Computed values

Formula, Symmetry, System, Method, Remark, Result
tetragonal ordered Hf0.5Ti1.5Cu(110) slab, P4mm, 6.3 Å thin film, r²SCAN+SOC, -, "near-Fermi-level density of states (DOS, window half-width ≈ 0.2 eV) 1.395 states/eV per atom"
CaSiO3-walstromite, -, "S incorporated on the O sublattice (SO) (site 1 of 9), 1 out of 36", hybrid DFT (HSE06), -, computed widest band gap in the vicinity of the Fermi level 5.653 eV; computed gap between the highest occupied and lowest unoccupied levels 5.653 eV
Sc6Si2Te3Se, P-1, "neutral Te vacancy (site 2 of 2), 36-atom cell, from the pure elements", r²SCAN+SOC, doubtful: it includes the strain energy of another functional's geometry, energy of formation 3.75 eV
CdZn5SSe5, Cm, "neutral Se vacancy (site 2 of 5), 36-atom cell, from the pure elements", DFT (r2SCAN), -, energy of formation 3.19 eV
tetragonal NbV2Mo(110) slab, P4/mmm, 4.3 Å thin film, DFT (PBEsol), -, surface energy per unit area 2.68 J m-2
tetragonal HfPdCu, P4/nmm, "Co incorporated on the Pd sublattice (CoPd), 1 out of 8", DFT (r2SCAN), -, "near-Fermi-level density of states (DOS, window half-width ≈ 0.4 eV) 0.348 states/eV per atom"
monoclinic MnCu2Zn6, C2/m, -, vdW-DF-cx, not the ground state, magnetization M 0.35 μ_B/atom
Al5Ge, Cmmm, "neutral Ge vacancy, 36-atom cell", DFT (r2SCAN), -, average nearest-neighbor outward relaxation at the defect site -0.068 Å; largest atomic shift in the host crystal 0.126 Å
trigonal Co3AgCu2(11-20) slab, P3m1, 5.1 Å thin film, DFT (PBEsol), -, magnetization M 0.87 μ_B/atom
tetragonal Sr2PdAg(110) slab, P4/mmm, 7.9 Å thin film, DFT (PBEsol), doubtful, "near-Fermi-level density of states (DOS, window half-width ≈ 0.2 eV) 0.521 states/eV per atom"
monoclinic PdPt2Zn2O8, C2, -, MACE-MPA-0 (machine-learned potential), -, aggregate shear-wave velocity VS 1.823 km s⁻¹; Debye temperature derived from elastic moduli 268.4 K
orthorhombic In2S3, Cmc2_1, "2D sheet, 1-layer", r²SCAN+D3(BJ)-ATM, -, energy of cleavage 0.25 J m-2
hexagonal Zr5Pb3Te, P6_3/mcm, "neutral Pb monovacancy (VPb), relative to the pure elements, supercell of 36 atoms", hybrid DFT (HSE06), doubtful: it includes the strain energy of another functional's geometry, energy of formation 3.72 eV
YMnGe, Pnma, "Fe substituting for Mn, 1 in 8", PBEsol+DMFT, -, largest persistent d-electron local moment in the paramagnet 3.117 μ_B; largest instantaneous d-electron local moment 3.366 μ_B
2H-ScCuO2, P63/mmc, "Ir substituting for Cu, 1 in 8", DFT (PBEsol), -, net μ_spin per cell 2 μ_B
monoclinic MnPd3Pt2, C2, -, DFT (r2SCAN), not the ground state, V/N 15.0 Å3/atom
monoclinic Sn3Ge7Si2, C2, "neutral Ge monovacancy (VGe) (site 4 of 6), 36-site supercell", r²SCAN+SOC, -, "near-Fermi-level density of states (DOS, window half-width ≈ 0.4 eV) 0.162 states/eV per atom"
trigonal Sc6O, P-31m, "neutral O monovacancy (VO), 28-site supercell", hybrid DFT (HSE06), -, "near-Fermi-level density of states (DOS, window half-width ≈ 0.4 eV) 1.110 states/eV per atom"
SrMg2In9, P4/mmm, -, hybrid DFT (HSE06), doubtful, "near-Fermi-level density of states (DOS, window half-width ≈ 0.4 eV) 0.370 states/eV per atom"
trigonal CaLaPd2As2(11-20) slab, P-3m1, 6.4 Å thin film, DFT (r2SCAN), -, average nearest-neighbor distance ⟨dNN⟩ 2.656 Å; vertical distance between the film's topmost and bottommost nuclei 4.567 Å; shortest interatomic distance 2.453 Å
BaIrSO, P21/m, -, hybrid DFT (HSE06), -, computed VBM–CBM gap 0.00 eV
Y6Ga2Al, P-62m, "(10-10) surface, 20.2 Å film", DFT (LDA), -, "near-Fermi-level density of states (DOS, window half-width ≈ 0.2 eV) 1.467 states/eV per atom"
SrPt2SnAs, P21/m, "(010) surface, 6.7 Å film", PET-OMAD-S (machine-learned potential), -, surface energy per unit area 0.74 J m-2
cubic Pd7Au, Fm-3m, "Co incorporated on the Pd sublattice (CoPd) (next to 2 Au and 10 Pd), 14.3% Co doping", hybrid DFT (HSE06), -, "near-Fermi-level density of states (DOS, window half-width ≈ 0.4 eV) 0.514 states/eV per atom; maximum atom-resolved spin moment 2.625 μ_B"